{"formula": "ZnSiO3 ilmenite", "case": "Ni substitutional on Zn, on 1 of 8 sublattice sites", "xc": "DFT-PBEsol", "substitution energy [eV]": 1.84}
{"formula": "Ag9Ga2Sn16", "sg": "Cm", "case": "close pair", "xc": "DFT-r2SCAN", "density of states within about 0.4 eV of the Fermi level [states/eV per atom]": 0.377}
{"formula": "SrCoAsO6 (11-20) surface", "sg": "P312", "case": "7.3 Å thick layer", "xc": "DFT-PBEsol", "net moment [μB/atom]": 0.22}
{"formula": "Pd9AuIn2", "sg": "P4/mmm", "case": "neutral vacancy on the Pd sublattice (site 2 of 4), 24-atom host supercell", "xc": "DFT-r2SCAN", "density of states within about 0.4 eV of the Fermi level [states/eV per atom]": 0.748}
{"formula": "Sr2SiO4", "sg": "I4/mmm", "xc": "rSCAN", "remark": "doubtful", "hole mass (harmonic mean over directions) [m_e]": 1.117}
{"formula": "Ti3Nb2C2N3", "sg": "I4/mmm", "case": "B substitutional on N (next to 2 Nb and 4 Ti), on 1 of 15 sublattice sites", "xc": "r2SCAN+D3(BJ)-ATM", "substitution energy [eV]": 1.77}
{"formula": "CsCuF3 (100) surface", "sg": "P4/mbm", "case": "6.4 Å thick layer", "xc": "DFT-r2SCAN", "remark": "doubtful", "surface energy [J/m2]": 0.30}
{"formula": "CdHfF6", "sg": "Fm-3m", "case": "(001) surface, 12.6 Å film", "xc": "rev-vdW-DF2", "remark": "doubtful: it includes the strain energy of another functional's geometry", "surface energy [J/m2]": 0.34}
{"formula": "Pd4AgSn", "case": "(100) film, about 8 Å thick, orientation given in the ordered crystal's axes, with copper in place of the outermost palladium", "xc": "DFT-r2SCAN", "remark": "doubtful", "density of states within about 0.2 eV of the Fermi level [states/eV per atom]": 0.384}
{"formula": "Zn3Ga5", "sg": "R-3m", "case": "neutral vacancy on the Ga sublattice (next to 6 Ga), 32-atom host supercell", "xc": "DFT-r2SCAN", "mean outward shift of the defect site's first shell of neighbours [Å]": -0.081, "largest shift of a host atom [Å]": 0.263}
{"formula": "CoPt3", "case": "(111) film, around 11 angstroms thick, outermost cobalt swapped out for zinc", "xc": "DFT (LDA)", "work function [eV]": 5.65}
{"formula": "Ag3In2Sn2", "sg": "C2/m", "case": "(110) surface, 9.0 Å film", "xc": "DFT-r2SCAN", "mean distance to the nearest neighbour [Å]": 2.847, "distance between the film's outermost nuclei [Å]": 7.229, "shortest distance between two atoms [Å]": 2.819}
{"formula": "Ag2Al", "sg": "C2/c", "case": "(001) surface, 4.6 Å film", "xc": "DFT-PBEsol", "remark": "doubtful", "density of states within about 0.2 eV of the Fermi level [states/eV per atom]": 0.361}
{"formula": "PtNi5 (101) surface", "sg": "P4/mmm", "case": "12.5 Å thick layer", "xc": "DFT-r2SCAN", "work function [eV]": 4.50}
{"formula": "MnPdO4", "case": "F substitutional on O (next to 2 Mn and 1 Pd) in a sheet, on 1 of 24 sublattice sites", "xc": "r2SCAN+rVV10", "remark": "not the ground state", "net spin moment of the cell [μB]": 17, "largest spin moment on one atom [μB]": 2.710}
{"formula": "C49 TiSi2", "case": "Sb substitutional on Si (12-fold site), on 1 of 36 sublattice sites", "xc": "r2SCAN+SOC", "density of states within about 0.4 eV of the Fermi level [states/eV per atom]": 0.288}
{"formula": "V5RhPt4", "sg": "P4/mmm", "xc": "DFT-PBEsol", "density of states within about 0.2 eV of the Fermi level [states/eV per atom]": 0.775, "shear modulus (Hill average) [GPa]": 148.2, "Young's modulus (Hill average) [GPa]": 375.4, "elastic constant C11 [GPa]": 560.6, "elastic constant C12 [GPa]": 83.77, "elastic constant C13 [GPa]": 168.6}
{"formula": "Hf2Ta3", "case": "(001) film, t_film ≈ 9 Å, surface ∥ parent {433}_cubic, outermost Hf → Zr", "xc": "DFT-PBEsol", "mean distance to the nearest neighbour [Å]": 2.742, "height between the outermost atoms [Å]": 7.979, "distance from a replaced site to the nearest atom of the rest of the film [Å]": 2.859}
{"formula": "La4Zn2In", "sg": "R-3m", "case": "neutral In-on-La antisite defect (10-fold site), 28-atom host supercell", "xc": "DFT-PBEsol", "density of states within about 0.4 eV of the Fermi level [states/eV per atom]": 0.989}
{"formula": "CaYAu2Ga4", "sg": "Amm2", "case": "neutral Au-on-Ca antisite defect, 32-atom host supercell", "xc": "DFT-HSE06", "density of states within about 0.4 eV of the Fermi level [states/eV per atom]": 0.245}
{"formula": "Cu2PSe4", "sg": "I-42m", "case": "(101) surface, 14.5 Å film", "xc": "DFT-HSE06", "work function [eV]": 5.83}
{"formula": "WSn3S4Se4", "sg": "Cm", "xc": "DFT-r2SCAN", "lattice constant a [Å]": 12.99, "lattice constant b [Å]": 7.585, "lattice constant c [Å]": 7.518}
{"formula": "TaCo8 (110) surface", "sg": "I4/mmm", "case": "10.6 Å thick layer", "xc": "DFT-r2SCAN", "mean distance to the nearest neighbour [Å]": 2.446, "distance between the film's outermost nuclei [Å]": 9.302, "shortest distance between two atoms [Å]": 2.397}
{"formula": "Y2ZnIn", "case": "(110) film, around 8 angstroms thick, outermost indium swapped out for aluminum", "xc": "DFT-r2SCAN", "density of states within about 0.2 eV of the Fermi level [states/eV per atom]": 0.802}